First-principles data

Compound, Case, Method, Remark, Result
amorphous HfO2 film surface with an areal OH density of 6.7/nm², "reaction [C8H17S]* + Hf(NMe2)4 → NMe2* + [C8H17S]Hf(NMe2)3 (Hf(NMe2)4 = tetrakis(dimethylamido)hafnium) at a full inhibitor layer of 1-octanethiol (bound by OctSH + OH* → C8H17S* + H2O; 4.2 per nm²), less one molecule per cell,, simulation cell cross-section 1.19 nm²", rev-vdW-DF2//r2SCAN+rVV10, "not checked against measurements; from a constrained structure, not a true saddle; one patch of a glass that a learned potential made; the products lie above the transition state", apparent barrier (transition state vs. separated reactants) 0.17 eV
"disordered RuO2 layer on Ru(0001), with 3.8 OH per nm² (a model of ruthenium's native oxide)", "tris(acetylacetonato)ruthenium adsorbed, 1.57 nm² cell", r2SCAN+rVV10, not checked against measurements; one patch of a glass that a learned potential made, "molecular E_ads, negative for exothermic adsorption -1.86 eV"
"Al2O3 (amorphous, 7.2 surface F per nm²)", "reaction F* + HfCl4 → Cl* + HfFCl3, surface cell area 1.11 nm², p = 10 Pa", transition-state theory on optB88-vdW//r2SCAN+rVV10, not checked against measurements; one patch of a glass that a learned potential made; other bonds change too; the slab has a lower form, log10 of the desorption rate constant of the gaseous product in s⁻¹ at 250 °C 3.7
clean Ru(0001) surface, "reaction HfCp(NMe2)3 → C11H22HfN3* + H* (by C-H scission; HfCp(NMe2)3 = (cyclopentadienyl)tris(dimethylamido)hafnium) at a full inhibitor layer of 1-octanethiol (bound by OctSH → C8H17S* + ½ H2; 5.7 per nm²), surface cell area 1.57 nm², p = 10 Pa", transition-state theory on optB88-vdW//r2SCAN+rVV10, "not checked against measurements; from a constrained structure, not a true saddle; the inhibitors move aside, over an unknown barrier; with estimated vibrations", "Arrhenius activation energy of the reaction from the adsorbed state at 250 °C 8.00 eV; log10 of the first-order rate constant for reaction of the adsorbed species, in s⁻¹, at 250 °C -68.7; log10 of the reactive uptake coefficient at 250 °C -82.0"
clean W(110) surface, "reaction AlMe2(OiPr) → AlC4H10O* + CH3* (AlMe2(OiPr) = isopropoxodimethylaluminium) at a full inhibitor layer of butanethiol (bound by BuSH → C4H9S* + ½ H2; 6.1 per nm²), less one molecule per cell,, surface cell area 1.48 nm², p = 10 Pa", transition-state theory on r2SCAN+rVV10, "not checked against measurements; from a constrained structure, not a true saddle; the inhibitors move aside, over an unknown barrier; the product can fall back, so it assumes a further step that takes 1 s; the reference layer relaxed to a lower form; the top may be a constrained point on the way into the layer; with estimated vibrations", "log10(r_net / s⁻¹) per site at 150 °C, competing reactions neglected -9.1; log10(r_net / s⁻¹) per site at 250 °C, competing reactions neglected -8.6; log10(r_net / s⁻¹) per site at 350 °C, competing reactions neglected -9.7"
bare TiN(100), "reaction Mo(CO)6 → Mo(CO)5* + CO* at a full inhibitor layer of 3-hexyne (bound by hexyne → C6H9* + ½ H2; 2.8 per nm²), 1.78 nm² cell, gas at 10 Pa", transition-state theory on rev-vdW-DF2//r2SCAN+rVV10, "not checked against measurements; from a constrained structure, not a true saddle; its electronic state is in doubt; the product can fall back, so it assumes a further step that takes 1 s; with estimated vibrations", "log10(r_net / s⁻¹) per site at 150 °C, competing reactions neglected -20.2; log10(r_net / s⁻¹) per site at 250 °C, competing reactions neglected -19.4; log10(r_net / s⁻¹) per site at 350 °C, competing reactions neglected -18.8"
clean Mo(110) surface, "(1,3-cyclohexadiene)(p-cymene)ruthenium adsorbed, simulation cell cross-section 1.12 nm²", transition-state theory on r2SCAN+rVV10, crowded by its periodic images; the adsorbed molecule has a nearly broken bond, Arrhenius parameter E_a of molecular desorption at 250 °C 5.55 eV; log10 of the attempt frequency for molecular desorption in s⁻¹ at 250 °C 20.3; log10(k_des/s⁻¹) for molecular desorption at 150 °C -45.9; log10(k_des/s⁻¹) for molecular desorption at 250 °C -33.2; log10(k_des/s⁻¹) for molecular desorption at 350 °C -24.6; log10(k_des/s⁻¹) for molecular desorption at 450 °C -18.5
clean Cu(100) surface, "reaction Hf(NMe2)4 → Hf(NMe2)3* + NMe2* (Hf(NMe2)4 = tetrakis(dimethylamido)hafnium) at a full inhibitor layer of butanethiol (bound by BuSH → C4H9S* + ½ H2; 5.9 per nm²), less one molecule per cell,, surface cell area 1.01 nm², p = 10 Pa", transition-state theory on r2SCAN+rVV10, "not checked against measurements; a surface atom is drawn up, over an unknown barrier; from a constrained structure, not a true saddle; its electronic state is in doubt; the reference layer relaxed to a lower form; with estimated vibrations", "log10 of the prefactor of the reaction from the adsorbed state in s⁻¹ at 250 °C 9.9; log10 of the first-order rate constant for reaction of the adsorbed species, in s⁻¹, at 250 °C -33.4"
"Si(100)-(2×1), with one H on each dimer atom", "bis(cyclopentadienyl)nickel adsorbed, 1.18 nm² cell", HSE06-D3(BJ)//r2SCAN+rVV10, not checked against measurements, "molecular E_ads, negative for exothermic adsorption -0.60 eV"
"amorphous Ta2O5 with 4.7 OH per nm², carrying the product of O-H* + MoOCl4 → O-MoOCl3* + HCl", "reaction MoOCl3* + H2 → MoHOCl2* + HCl, simulation cell cross-section 1.27 nm²", r2SCAN+rVV10, one patch of a glass that a learned potential made; the precursor's own reaction is doubtful; the slab has a lower form, "r(Mo–H) for the bond formed, product structure 1.70 angstrom"
"model of the native oxide film on cobalt, wurtzite CoO(0001) with bridging OH at a surface density of 5.7 nm⁻²", "reaction Ru(tmm)(CO)3 → Ru(tmm)(CO)2* + CO (Ru(tmm)(CO)3 = tricarbonyl(trimethylenemethane)ruthenium) at a full inhibitor layer of butanethiol (bound by BuSH + OH* → C4H9S* + H2O; 5.7 per nm²), simulation cell cross-section 1.40 nm²", HSE06-D3(BJ)//r2SCAN+rVV10, "not checked against measurements; a structure isn't fully relaxed; from a constrained structure, not a true saddle", "apparent barrier (transition state vs. separated reactants) 8.60 eV; activation barrier from the adsorbed state 8.94 eV; ΔE_TS = E_TS(with inhibitor) − E_TS(without inhibitor), best site on each surface 7.41 eV"
clean Pt(111) surface, "reaction [C4H9O3P]H* + Hf(NMe2)4 → [C4H9O3P]Hf(NMe2)3* + HNMe2 (Hf(NMe2)4 = tetrakis(dimethylamido)hafnium) at a full inhibitor layer of butylphosphonic acid (bound by BuPO3H2 → PC4H10O3* + ½ H2; 4.8 per nm²), surface cell area 1.67 nm², p = 10 Pa", transition-state theory on rev-vdW-DF2//r2SCAN+rVV10, not checked against measurements; an upper limit; with estimated vibrations, log10 of the reactive uptake coefficient at 250 °C 0.0